Relaxed structures from a DFT study of interstitial Mg at the 90° Shockley partial in Si (Fd-3m)

They can include metastable forms and reference structures, such as a clean host or a free molecule. Learned potentials proposed many of the starting structures, and made any amorphous part.

The defect in the dipole's cell (MgSi576), relaxed in r2SCAN:
577
Lattice="18.8433 -18.9121 -0.0004 21.0148 18.9121 -0.0003 0 0 15.3992" pbc="T T T"
Si 16.451 -13.016 0.033
Si 23.093 -12.982 0.044
Si 18.667 -12.215 0.034
Si 25.265 -12.137 0.044
Si 11.929 -9.862 0.022
Si 18.638 -9.854 -0.001
Si 25.247 -9.796 0.003
Si 7.475 -6.655 0.044
Si 9.707 -5.795 0.042
Si 30.699 5.837 0.007
Si 32.943 6.65 0.023
Si 26.249 9.059 0.006
Si 21.787 9.845 -0.001
Si 28.487 9.861 0.025
Si 15.205 12.125 0.01
Si 21.765 12.203 0.024
Si 17.38 12.954 0.003
Si 23.978 12.996 0.038
Si 17.312 15.293 0.017
Si 21.017 -16.152 0.081
Si 16.546 -15.377 0.067
Si 9.698 -3.378 0.064
Si 31.959 -2.893 0.108
Si 5.082 -2.75 0.093
Si 38.069 -0.41 0.094
Si 35.844 0.345 0.085
Si 2.51 0.403 0.149
Si 35.357 2.688 0.064
Si 8.643 2.9 0.13
Si 4.347 3.575 0.092
Si 23.889 15.355 0.069
Si 19.473 16.139 0.052
Si 4.759 -0.393 0.236
Si 32.532 -0.642 0.512
Si 9.089 0.621 0.527
Si 11.352 0.628 1.43
Si 15.728 -0.404 1.703
Si 19.892 -3.557 1.849
Si 13.146 -3.483 1.827
Si 15.443 -2.751 1.83
Si 22.383 -0.394 1.79
Si 28.931 -0.418 1.835
Si 17.986 0.386 1.775
Si 24.641 0.402 1.754
Si 18.269 2.735 1.832
Si 11.769 2.91 1.791
Si 20.504 3.543 1.85
Si 27.231 3.49 1.846
Si 13.981 3.597 1.815
Si 15.275 -12.274 1.948
Si 15.271 -9.887 1.921
Si 21.958 -9.838 1.925
Si 28.52 -9.79 1.884
Si 17.508 -9.087 1.917
Si 10.812 -9.037 1.948
Si 24.156 -9.018 1.923
Si 30.736 -6.763 1.895
Si 17.548 -6.717 1.882
Si 24.189 -6.67 1.894
Si 13.084 -5.865 1.878
Si 19.783 -5.918 1.882
Si 26.399 -5.878 1.883
Si 26.485 -3.53 1.869
Si 28.705 -2.772 1.892
Si 22.129 -2.746 1.851
Si 34.61 -0.604 1.862
Si 24.936 2.747 1.855
Si 34.049 5.796 1.947
Si 14.046 5.936 1.855
Si 20.621 5.901 1.88
Si 27.315 5.869 1.903
Si 29.573 6.641 1.94
Si 16.255 6.694 1.877
Si 22.852 6.698 1.893
Si 9.682 6.806 1.872
Si 16.286 9.035 1.912
Si 22.896 9.059 1.921
Si 11.894 9.829 1.885
Si 18.484 9.838 1.916
Si 25.126 9.848 1.933
Si 18.461 12.188 1.944
Si 17.707 -16.162 1.987
Si 19.898 -15.354 1.998
Si 19.791 -12.999 1.961
Si 21.989 -12.194 1.962
Si 10.827 -6.631 1.955
Si 32.952 -6.085 1.951
Si 6.322 -5.888 1.975
Si 32.951 -3.789 2.009
Si 6.254 -3.515 2.009
Si 35.083 -2.897 1.961
Si 8.473 -2.652 2.024
Si 39.079 0.398 2.035
Si 31.722 2.661 1.968
Si 5.439 2.768 2.029
Si 34.074 3.381 1.961
Si 7.565 3.665 2.042
Si 7.506 5.997 1.974
Si 29.6 9.041 1.952
Si 25.111 12.217 1.96
Si 20.656 12.989 1.955
Si 20.563 15.342 1.985
Si 22.755 16.145 2
Si 1.456 -0.404 2.069
Si 31.169 0.332 2.067
Si 5.812 0.42 2.193
Si 8.09 -0.314 2.385
Si 12.369 -0.309 3.423
Si 14.658 0.4 3.603
Si 12.026 -2.653 3.743
Si 19.058 -0.411 3.706
Si 25.551 -0.401 3.737
Si 21.307 0.4 3.722
Si 14.986 2.745 3.731
Si 10.769 3.762 3.74
Si 18.627 -9.866 3.845
Si 14.164 -9.069 3.842
Si 20.844 -9.064 3.843
Si 27.437 -9.016 3.811
Si 14.195 -6.685 3.806
Si 20.876 -6.706 3.811
Si 27.456 -6.686 3.809
Si 29.672 -5.96 3.813
Si 16.448 -5.917 3.801
Si 23.09 -5.898 3.812
Si 16.545 -3.552 3.761
Si 29.709 -3.625 3.818
Si 23.185 -3.545 3.785
Si 18.805 -2.764 3.768
Si 25.405 -2.755 3.787
Si 27.774 0.32 3.759
Si 35.622 0.312 3.836
Si 28.26 2.705 3.831
Si 21.584 2.75 3.773
Si 17.209 3.529 3.76
Si 23.841 3.547 3.787
Si 17.318 5.885 3.798
Si 23.954 5.909 3.816
Si 10.776 6.067 3.783
Si 12.993 6.747 3.783
Si 19.533 6.688 3.809
Si 26.205 6.682 3.832
Si 19.574 9.045 3.839
Si 13 9.069 3.805
Si 15.208 9.813 3.849
Si 21.012 -16.156 3.931
Si 16.519 -15.4 3.891
Si 16.435 -13.034 3.873
Si 23.088 -12.987 3.893
Si 18.653 -12.228 3.875
Si 25.26 -12.144 3.892
Si 11.926 -9.869 3.87
Si 25.239 -9.805 3.851
Si 7.477 -6.658 3.895
Si 9.708 -5.796 3.892
Si 9.701 -3.379 3.913
Si 31.9 -2.883 3.893
Si 5.08 -2.751 3.945
Si 32.428 -0.614 3.864
Si 37.935 -0.401 3.912
Si 35.315 2.678 3.867
Si 30.659 3.496 3.916
Si 4.343 3.571 3.942
Si 30.677 5.881 3.912
Si 32.945 6.638 3.88
Si 26.248 9.06 3.856
Si 21.787 9.843 3.85
Si 28.488 9.856 3.882
Si 15.191 12.14 3.896
Si 21.764 12.202 3.878
Si 17.366 12.969 3.88
Si 23.977 12.995 3.889
Si 17.294 15.314 3.922
Si 23.886 15.354 3.921
Si 19.453 16.157 3.908
Si 2.499 0.4 4.012
Si 8.645 2.899 3.978
Si 4.752 -0.395 4.095
Si 9.095 0.621 4.374
Mg 30.366 0.887 4.545
Si 11.359 0.628 5.277
Si 15.731 -0.404 5.554
Si 17.99 0.383 5.627
Si 11.77 2.911 5.639
Si 28.522 -9.787 5.731
Si 30.741 -6.769 5.733
Si 17.552 -6.709 5.732
Si 24.155 -6.702 5.742
Si 13.085 -5.868 5.728
Si 19.784 -5.916 5.732
Si 26.358 -5.927 5.73
Si 19.886 -3.557 5.702
Si 26.423 -3.594 5.719
Si 13.148 -3.485 5.676
Si 28.63 -2.885 5.738
Si 15.446 -2.752 5.68
Si 22.117 -2.748 5.708
Si 28.75 -0.578 5.723
Si 22.323 -0.392 5.673
Si 24.547 0.416 5.681
Si 18.271 2.732 5.683
Si 24.909 2.757 5.728
Si 20.504 3.54 5.703
Si 13.983 3.596 5.663
Si 14.046 5.936 5.704
Si 20.622 5.898 5.731
Si 16.256 6.689 5.729
Si 22.852 6.696 5.746
Si 9.685 6.808 5.719
Si 11.904 9.824 5.728
Si 17.678 -16.166 5.828
Si 19.878 -15.364 5.841
Si 13.084 -13.051 5.808
Si 19.776 -13.009 5.807
Si 15.311 -12.236 5.796
Si 21.975 -12.208 5.809
Si 15.288 -9.862 5.77
Si 21.94 -9.855 5.773
Si 17.519 -9.073 5.766
Si 10.812 -9.041 5.801
Si 24.136 -9.043 5.771
Si 10.829 -6.634 5.804
Si 32.925 -5.978 5.811
Si 6.325 -5.889 5.825
Si 35.011 -2.784 5.831
Si 27.197 3.522 5.77
Si 34.203 3.483 5.812
Si 27.299 5.891 5.771
Si 7.508 5.998 5.822
Si 29.56 6.648 5.842
Si 16.287 9.03 5.767
Si 29.598 9.045 5.816
Si 22.897 9.057 5.771
Si 18.483 9.835 5.769
Si 25.127 9.848 5.785
Si 18.457 12.186 5.801
Si 25.113 12.216 5.809
Si 20.649 12.996 5.804
Si 20.555 15.354 5.833
Si 22.748 16.148 5.849
Si 32.872 -3.644 5.864
Si 6.258 -3.517 5.857
Si 8.476 -2.653 5.872
Si 1.401 -0.407 5.91
Si 34.665 -0.429 5.867
Si 38.991 0.387 5.866
Si 31.97 2.668 5.883
Si 5.443 2.769 5.876
Si 7.568 3.666 5.89
Si 5.825 0.423 6.038
Si 32.363 0.238 6.118
Si 8.099 -0.313 6.232
Si 12.37 -0.309 7.273
Si 14.66 0.4 7.455
Si 16.543 -3.553 7.614
Si 23.178 -3.547 7.64
Si 18.802 -2.766 7.625
Si 25.393 -2.756 7.639
Si 12.028 -2.653 7.592
Si 19.042 -0.412 7.573
Si 25.551 -0.4 7.619
Si 21.28 0.402 7.607
Si 27.755 0.355 7.56
Si 14.985 2.746 7.582
Si 21.575 2.751 7.635
Si 17.209 3.526 7.611
Si 10.77 3.763 7.59
Si 17.319 5.88 7.647
Si 10.777 6.069 7.633
Si 12.994 6.748 7.633
Si 16.451 -13.008 7.728
Si 23.08 -12.995 7.74
Si 18.666 -12.216 7.728
Si 25.252 -12.158 7.741
Si 11.925 -9.874 7.722
Si 18.633 -9.856 7.696
Si 25.223 -9.825 7.7
Si 14.164 -9.069 7.693
Si 20.847 -9.061 7.695
Si 27.419 -9.048 7.661
Si 7.478 -6.654 7.748
Si 14.194 -6.685 7.658
Si 20.875 -6.704 7.664
Si 27.421 -6.73 7.654
Si 29.643 -6.059 7.658
Si 16.448 -5.918 7.653
Si 23.087 -5.9 7.665
Si 9.711 -5.796 7.741
Si 29.646 -3.759 7.654
Si 28.321 2.661 7.669
Si 23.829 3.554 7.657
Si 30.7 5.768 7.747
Si 23.95 5.914 7.675
Si 32.938 6.633 7.732
Si 19.532 6.685 7.659
Si 26.199 6.694 7.698
Si 19.576 9.041 7.687
Si 13 9.07 7.655
Si 26.247 9.068 7.713
Si 15.201 9.834 7.688
Si 21.787 9.844 7.697
Si 28.488 9.863 7.74
Si 15.176 12.17 7.728
Si 21.766 12.204 7.721
Si 17.354 12.993 7.72
Si 23.978 12.997 7.735
Si 21.005 -16.158 7.773
Si 16.554 -15.368 7.754
Si 9.703 -3.379 7.762
Si 31.765 -2.865 7.795
Si 5.083 -2.748 7.789
Si 37.961 -0.406 7.817
Si 2.498 0.399 7.832
Si 35.694 0.372 7.819
Si 35.36 2.728 7.763
Si 8.645 2.901 7.828
Si 30.689 3.338 7.774
Si 4.338 3.565 7.788
Si 17.265 15.347 7.755
Si 23.891 15.356 7.765
Si 19.442 16.151 7.763
Si 4.753 -0.392 7.927
Si 31.232 -0.589 8.131
Si 9.098 0.623 8.222
Si 11.359 0.63 9.126
Si 29.008 -0.595 9.245
Si 15.725 -0.404 9.411
Si 13.147 -3.484 9.527
Si 28.638 -2.891 9.548
Si 15.444 -2.752 9.533
Si 22.333 -0.392 9.545
Si 17.981 0.383 9.492
Si 18.265 2.731 9.537
Si 11.77 2.913 9.489
Si 13.982 3.6 9.514
Si 15.316 -12.226 9.65
Si 15.292 -9.854 9.622
Si 21.947 -9.848 9.625
Si 28.521 -9.792 9.583
Si 17.523 -9.068 9.618
Si 24.142 -9.039 9.622
Si 30.743 -6.784 9.589
Si 17.555 -6.705 9.584
Si 24.163 -6.697 9.593
Si 13.085 -5.867 9.579
Si 19.787 -5.913 9.587
Si 26.369 -5.926 9.579
Si 19.889 -3.554 9.558
Si 26.427 -3.59 9.562
Si 22.121 -2.747 9.566
Si 24.561 0.414 9.551
Si 24.932 2.754 9.576
Si 20.496 3.541 9.559
Si 27.234 3.507 9.592
Si 14.045 5.941 9.556
Si 20.619 5.898 9.583
Si 27.317 5.878 9.615
Si 16.255 6.695 9.571
Si 22.846 6.702 9.599
Si 9.683 6.804 9.571
Si 16.284 9.037 9.602
Si 22.895 9.062 9.621
Si 11.905 9.813 9.585
Si 18.482 9.841 9.61
Si 25.123 9.856 9.636
Si 18.459 12.193 9.633
Si 20.656 12.992 9.648
Si 17.706 -16.151 9.684
Si 19.899 -15.353 9.694
Si 13.088 -13.037 9.659
Si 19.789 -12.999 9.659
Si 21.985 -12.202 9.661
Si 10.814 -9.041 9.65
Si 10.829 -6.633 9.654
Si 32.922 -5.972 9.654
Si 6.323 -5.881 9.673
Si 32.864 -3.635 9.703
Si 6.258 -3.511 9.704
Si 35.007 -2.775 9.685
Si 8.477 -2.651 9.721
Si 39.08 0.408 9.708
Si 31.954 2.628 9.717
Si 5.437 2.768 9.725
Si 34.176 3.503 9.675
Si 7.564 3.664 9.739
Si 7.505 5.996 9.673
Si 29.587 6.616 9.664
Si 29.608 9.025 9.657
Si 25.113 12.223 9.658
Si 20.566 15.346 9.674
Si 22.758 16.147 9.693
Si 1.458 -0.403 9.752
Si 34.618 -0.431 9.77
Si 5.819 0.422 9.88
Si 32.314 0.278 10.015
Si 8.095 -0.311 10.077
Si 12.364 -0.309 11.124
Si 28.048 0.316 11.262
Si 14.65 0.401 11.306
Si 12.025 -2.653 11.442
Si 19.048 -0.41 11.433
Si 25.745 -0.394 11.391
Si 14.981 2.746 11.432
Si 10.768 3.763 11.441
Si 18.642 -9.847 11.548
Si 14.169 -9.061 11.544
Si 20.856 -9.052 11.546
Si 27.426 -9.04 11.513
Si 14.197 -6.68 11.509
Si 20.888 -6.694 11.516
Si 27.435 -6.72 11.506
Si 29.653 -6.035 11.506
Si 16.45 -5.914 11.505
Si 23.104 -5.888 11.516
Si 29.664 -3.729 11.487
Si 16.545 -3.55 11.466
Si 23.206 -3.532 11.491
Si 18.805 -2.763 11.479
Si 25.429 -2.738 11.483
Si 21.292 0.403 11.468
Si 28.386 2.663 11.487
Si 21.58 2.753 11.483
Si 17.203 3.529 11.46
Si 23.836 3.554 11.495
Si 17.316 5.884 11.492
Si 23.952 5.915 11.521
Si 10.775 6.07 11.485
Si 19.53 6.688 11.506
Si 26.203 6.692 11.533
Si 12.992 6.751 11.489
Si 19.575 9.042 11.529
Si 12.999 9.075 11.516
Si 15.205 9.825 11.529
Si 21.787 9.845 11.547
Si 21.012 -16.154 11.63
Si 16.569 -15.354 11.606
Si 16.463 -12.996 11.579
Si 23.085 -12.991 11.594
Si 18.677 -12.206 11.58
Si 25.256 -12.153 11.593
Si 11.931 -9.864 11.574
Si 25.23 -9.819 11.552
Si 7.477 -6.653 11.59
Si 9.709 -5.795 11.59
Si 9.7 -3.378 11.612
Si 5.085 -2.747 11.64
Si 38.037 -0.402 11.623
Si 35.812 0.407 11.584
Si 35.377 2.748 11.598
Si 30.732 3.364 11.614
Si 4.343 3.569 11.642
Si 30.717 5.785 11.596
Si 32.951 6.648 11.584
Si 26.248 9.068 11.557
Si 28.488 9.864 11.573
Si 15.189 12.156 11.558
Si 21.768 12.203 11.57
Si 17.367 12.979 11.561
Si 23.98 12.997 11.586
Si 17.289 15.328 11.584
Si 23.894 15.356 11.615
Si 19.46 16.147 11.597
Si 31.809 -2.896 11.668
Si 2.518 0.404 11.69
Si 8.643 2.902 11.678
Si 4.766 -0.391 11.783
Si 31.39 -0.62 12.102
Si 9.091 0.623 12.073
Si 11.352 0.628 12.977
Si 29.136 -0.583 13.108
Si 15.718 -0.403 13.259
Si 17.971 0.388 13.337
Si 24.693 0.401 13.343
Si 11.767 2.91 13.34
Si 28.526 -9.781 13.437
Si 17.562 -6.699 13.435
Si 24.18 -6.684 13.445
Si 13.084 -5.865 13.429
Si 19.796 -5.906 13.436
Si 26.389 -5.905 13.431
Si 26.464 -3.566 13.411
Si 13.145 -3.483 13.378
Si 19.902 -3.548 13.406
Si 28.684 -2.86 13.398
Si 15.441 -2.751 13.382
Si 22.14 -2.739 13.411
Si 22.418 -0.391 13.367
Si 18.265 2.736 13.385
Si 24.949 2.752 13.405
Si 20.498 3.546 13.405
Si 27.239 3.499 13.398
Si 13.979 3.597 13.365
Si 14.044 5.937 13.407
Si 20.618 5.904 13.431
Si 27.319 5.875 13.445
Si 16.255 6.689 13.419
Si 22.849 6.701 13.445
Si 9.687 6.812 13.424
Si 16.288 9.028 13.447
Si 11.904 9.842 13.443
Si 17.698 -16.155 13.541
Si 19.894 -15.353 13.549
Si 13.106 -13.027 13.508
Si 19.789 -12.998 13.513
Si 15.328 -12.216 13.501
Si 21.986 -12.197 13.513
Si 15.299 -9.847 13.473
Si 21.953 -9.843 13.477
Si 17.529 -9.062 13.469
Si 10.813 -9.035 13.498
Si 24.15 -9.028 13.474
Si 30.748 -6.744 13.451
Si 10.828 -6.63 13.504
Si 32.955 -6.011 13.495
Si 6.323 -5.887 13.522
Si 32.933 -3.69 13.543
Si 35.059 -2.786 13.509
Si 34.858 -0.411 13.521
Si 34.209 3.514 13.532
Si 7.51 6.002 13.525
Si 29.574 6.652 13.485
Si 29.601 9.047 13.495
Si 22.895 9.062 13.471
Si 18.487 9.828 13.456
Si 25.125 9.851 13.484
Si 18.468 12.175 13.475
Si 25.112 12.219 13.509
Si 20.659 12.99 13.496
Si 20.571 15.344 13.52
Si 22.762 16.148 13.542
Si 6.256 -3.515 13.556
Si 8.475 -2.652 13.572
Si 1.462 -0.401 13.602
Si 39.083 0.404 13.559
Si 31.995 2.659 13.566
Si 5.443 2.771 13.578
Si 7.568 3.669 13.591
Si 5.822 0.424 13.738
Si 32.646 0.353 13.788
Si 8.095 -0.313 13.931
Si 12.361 -0.309 14.975
Si 25.807 -0.392 15.243
Si 28.139 0.34 15.152
Si 14.649 0.401 15.156
Si 16.546 -3.551 15.313
Si 23.219 -3.526 15.337
Si 18.805 -2.762 15.321
Si 12.023 -2.653 15.293
Si 25.45 -2.73 15.331
Si 19.059 -0.409 15.258
Si 21.31 0.401 15.273
Si 14.983 2.745 15.281
Si 28.367 2.695 15.309
Si 21.587 2.752 15.323
Si 17.204 3.533 15.311
Si 23.846 3.548 15.33
Si 10.768 3.761 15.291
Si 17.316 5.888 15.345
Si 10.775 6.067 15.335
Si 12.992 6.75 15.337
Si 14.167 -9.063 15.393
Si 20.855 -9.053 15.397
Si 27.446 -9.002 15.364
Si 14.196 -6.681 15.359
Si 20.891 -6.694 15.365
Si 27.474 -6.667 15.36
Si 16.449 -5.914 15.352
Si 23.109 -5.882 15.365
Si 29.691 -5.926 15.372
Si 29.738 -3.58 15.369
Si 30.668 3.447 15.396
Si 23.955 5.909 15.364
Si 19.53 6.691 15.359
Si 26.209 6.679 15.376
Si 19.574 9.046 15.386
Si 12.999 9.073 15.361
Si 15.213 9.803 15.378
